DFT results

Q: What does HSE06 give for a neutral In-on-Ti antisite (14-fold site) in Ti5InGa2 [I4/mcm] (32-atom cell, from the pure elements) (remark: doubtful: it includes the strain energy of another functional's geometry)?
A: The defect formation energy is 0.36 eV.